DFT results

[DFT (r2SCAN)] Zn2PtO4 (zinc platinum oxide) (Imma, #74): net magnetic moment = 0.00 μB per atom
[r2SCAN+rVV10] La2ZrO5 (lanthanum zirconium oxide) (Pnma, #62), (210)-oriented surface: ionization potential = 5.99 eV
[DFT (r2SCAN)] Tb-Ag-Ga compound Tb4AgGa12 (Im-3m, #229): bulk modulus = 82 GPa
[r2SCAN+rVV10] TiAs (titanium arsenide) (P63/mmc, #194): net magnetic moment = 0.00 μB per atom
[hybrid DFT (HSE06)] Ag8Ga7AlO16 (R-3m): formation energy = -1.37 eV per atom
[r2SCAN+rVV10] Zr3Ge (P42/n), (210) surface: surface energy = 2.08 J/m²
[DFT (r2SCAN)] DyUN2 (dysprosium uranium nitride) (R-3m, #166): volume = 14.7 Å³ per atom
[DFT (r2SCAN)] Gd-Ru-Cd compound Gd2RuCd (Fm-3m, #225): volume = 23.0 Å³ per atom
[DFT (r2SCAN)] mazorite (Ba3(PO4)2): formation energy = -3.15 eV per atom [expt.: formation enthalpy = -992 kcal/mol (298 K)]
[hybrid DFT (HSE06)] Er2TeS2 (Pnma, #62) (remark: 4f levels left out): calculated least direct gap = 0.65 eV
[DFT (r2SCAN)] Ca-Rh-Ga compound Ca3Rh4Ga4 (I-43m, #217): density = 6.15 g/cm³, energy above competing phases = 31 meV/atom, cohesive energy = 4.32 eV/atom, states at Fermi level = 0.30 per eV per atom
[DFT (r2SCAN)] SrInP (strontium indium phosphide) (Pnma, #62): shear modulus = 27 GPa, Young's modulus = 68 GPa
[r2SCAN+rVV10] BaInAlTe4 (barium indium aluminum telluride) (P4/nbm, #125): shear modulus = 14 GPa, Young's modulus = 35 GPa
[a hydrogen-like model (on r2SCAN's band mass)] Sr5Sn2P6 (strontium tin phosphide) (Pbam, #55), K(Sr) defect (remark: a hydrogen-like estimate): defect's acceptor level, above the valence-band top = 0.03 eV, defect's deepest level, from the nearer band edge = 0.03 eV
[hybrid DFT (HSE06)] ScTe5 (Cmcm): formation energy = -0.55 eV per atom
[r2SCANh] LaCu18Sc17O36 (lanthanum copper scandium oxide) (P-3m1, #164): density = 4.67 g/cm³, energy above competing phases = 20 meV/atom